First-principles data

diffusion of the Al vacancy along the coincidence interface of RuAl(110) with N-terminated TiN(111), 13:21 supercell match, relative rotation 11.3°, with the strain (1.7% and -1.2%) applied to TiN; GGA-PBEsol (remark: the same calculation in r2SCAN missed its lab check; an idealized interface; not relaxed in its magnetic state); segregation energy from the same defect in bulk RuAl (negative if bound): -1.75 eV
diffusion of the pair of substitutional Ti and a vacancy on Ru sites along the Σ3 (111)[1-10] symmetric tilt grain boundary in CsCl-type RuAl; r²SCAN (remark: not checked against measurements; the defect's lowest form includes an antisite, and might come apart; not relaxed in its magnetic state); segregation energy from the same defect in bulk RuAl (negative if bound): -1.08 eV